Computed values

hydroxylated monoclinic HfO2 (-111) facet with 2.3 terminal OH and 2.3 μ-OH groups per nm², surface Hf atom (bonded to 6 O, and to Cl of the adsorbate; 1.8 Å below the adsorbate-free surface's top heavy atom) beside intact adsorbed AlMe2Cl, at a coverage of 0.76/nm²
functional: PBEsol ΔSCF on r2SCAN+rVV10 geometries
remark: its lab check passed, but had no case like this; its calibration, in a metal, may not carry over; less sure for a transition metal in a compound
Hf 4f7/2 core-level binding energy (CLBE, from the surface's pre-adsorption vacuum level, aligned to one measured peak): 21.07 eV

beta-Si3N4 (space group P63/m), C on Si's site, charge -3, spin 1/2, about C1 symmetry, nucleus: Si with 4 N at 1.72 to 1.77 Å, 2.92 Å from the atom with the most spin
functional: DD-PBE0 on HSE06 geometries
remark: this charge is never the stable one; the isotropic part lacks core polarization
isotropic part of the ²⁹Si hyperfine tensor: -24.4 MHz
²⁹Si anisotropic HFCC A_aniso (A∥ = A_iso + 2A_aniso): -2.36 MHz

a 6-atom Ru cluster on bare wurtzite ZnO(10-10), unreacted with the surface
functional: HSE06+D3(BJ)//r2SCAN+rVV10
remark: the same calculation in r2SCAN+rVV10 missed its lab check; the program warned about an electronic state; the flat form isn't level
energy of the heaped or upright form less the flat-lying form: -0.50 eV

the aqueous cleavage of the Si-O bond of Si(OH)2-O in the ring Si(OH)2O(Si(OH)2O)3 (a cluster model of SiO2) by HF, 3 further explicit waters, etchant at 1 mol/L, associative path
functional: PBE0-D3(BJ)/SMD//B3LYP-D4
remark: this method missed its lab check; the change with temperature is unreliable
log10 k (Eyring, per bond, k in s⁻¹, 80 °C, 1 M etchant): 3.2

the first intermediate in the aqueous cleavage of the Sn-O bond of Sn(OH)3-OSi(OH)3 (a cluster model of a silicate of Sn) by F⁻, 3 further explicit waters, etchant at 1 mol/L, a path on which the metal first binds the new group; at this point: with the bond whole and a new group other than water on the metal
functional: ωB97M-V/SMD//B3LYP-D4
WBI of the Sn–O bond to the leaving group: 0.51
q_IAO(central Sn): 1.98 e
partial charge on the leaving oxygen from intrinsic atomic orbital analysis: -1.06 e
Wiberg bond order of the new Sn–F bond: 0.44

shorted capacitor of polar (Pca21) Hf0.5Zr0.5O2 (001) on Ti-ended TiN(111) and under W(110), 8 cation planes thick, ordered alloy, rock-salt TiN and bcc W strained to fit the film, abrupt single-domain model, polarization counted from cubic fluorite, polarized away from the top interface
functional: PBEsol on r2SCAN+rVV10 geometries
remark: the same calculation in HSE06 missed its lab check; the film became distorted at an interface
electron injection barrier at the electrode from which the polarization points away: 1.12 eV
electron Schottky barrier height with polarization pointing toward the interface: 0.41 eV
hole barrier height for polarization directed away from the interface: 2.88 eV
φ_Bp at the interface where P points from the film into the electrode: 3.59 eV

bare W(110) surface, reaction HfCl4 → HfCl3* + Cl* at a full inhibitor layer of hexanethiol (bound by HexSH → C6H13S* + ½ H2; 6.1 per nm²), less one molecule per cell,, surface cell area 1.48 nm², p = 10 Pa
functional: transition-state theory on r2SCAN+rVV10
remark: not checked against measurements; from a constrained structure, not a true saddle; the inhibitors move aside, over an unknown barrier; the reference layer relaxed to a lower form; the top may be a constrained point on the way into the layer; with estimated vibrations
log10(r_net / s⁻¹) per site at 150 °C, competing reactions neglected: -15.4
log10(r_net / s⁻¹) per site at 250 °C, competing reactions neglected: -12.6
log10(r_net / s⁻¹) per site at 350 °C, competing reactions neglected: -10.6

C (space group Fd-3m), Al on C's site next to interstitial H, in its lowest form at each charge
functional: r2SCAN
remark: the pair may not be bound
charge-state transition level (−/0) referenced to the VBM: 3.72 eV
pressure coefficient of ε(0/-1) − E_V: 18 meV/GPa
pressure coefficient of E_C − ε(0/-1): -13 meV/GPa